Simulation summary

CuNi3Ag2Sn2 in No. 25 by GGA-PBEsol (remark: doubtful: it relaxed to a cell whose proportions differ from the given one's by over 8%) → formation energy 0.01 eV per atom
WMoS4, free-standing 2D crystal, ε_biax = +1.5% in plane by GFN1-xTB (tight binding) → hole mass (harmonic mean over directions) 1.021 m_e, energy relative to the unstrained cell 5.089 meV/atom, mean in-plane stress, positive in tension 1.740 N/m
Hf2WVO8 in No. 65 by LDA → density of states within about 0.4 eV of the Fermi level 0.547 states/eV per atom, spin polarisation near the Fermi level 41.19 %, largest spin moment on one atom 1.861 μB
Tl-2201 (Tl-2201) in No. 139, under biaxial strain of +3% in the (100) plane, other dimensions fixed by GGA-PBE → mean distance to the nearest neighbour 2.154 Å, shortest distance from O to its first shell of neighbours 1.952 Å, longest distance from O to its first shell of neighbours 2.067 Å